DD-RSH-CAM + a hydrogenic model with r2SCAN's band mass run on BiSbTe3 [P2/m, #10], calcium substitutional on bismuth (Ca_{Bi}), ordered alloy (remark: an unsure finite-size correction; spin-orbit coupling matters here, and is left out; this method missed its lab check) finished: acceptor ionization energy (0/−) = 0.00 eV, charge-state transition level (0/−) under the CBM = 0.47 eV
dielectric-dependent r2SCAN hybrid on r2SCAN geometries run on Si [Fd-3m], Zn on Si's site at the 90° Shockley partial, Burgers vector 1/6⟨112⟩, line along ⟨110⟩, glide plane (111), core structure: glide set, with the double-period reconstruction, one defect per 15.4 Å of line (remark: the same calculation in r2SCAN missed its lab check) finished: defect–dislocation interaction energy at E_F = E_g/2 above the VBM, attraction counted as positive, charge 0 at the core and -1 in bulk = 0.81 eV